Simulation summary

Task: estimate the hybrid DFT (HSE06) result for C16H12CoN8 (P-1).
Answer: theoretical energy band gap 3.36 eV

Task: estimate the hybrid DFT (HSE06) result for C4H10CuN2O4 (C2/m).
Answer: theoretical energy band gap 4.13 eV

Q: What does hybrid DFT (HSE06) give for LiAsTeO6 (P-31c)?
A: The theoretical energy band gap is 4.70 eV.

Q: What does hybrid DFT (HSE06) give for C2H18MnN2O12S2 (P-1)?
A: The theoretical energy band gap is 5.96 eV.

Task: estimate the hybrid DFT (HSE06) result for NaLiSnSe2 (C2/m).
Answer: theoretical energy band gap 1.81 eV

Task: estimate the hybrid DFT (HSE06) result for HgGaCl (P-1).
Answer: theoretical energy band gap 0.00 eV

Q: What does hybrid DFT (HSE06) give for EuThTe6 (Amm2)?
A: The theoretical energy band gap is 0.00 eV.

Q: What does DFT (r2SCAN) give for Zr2PdH2 (I4/mmm)?
A: The theoretical energy band gap is 0.00 eV.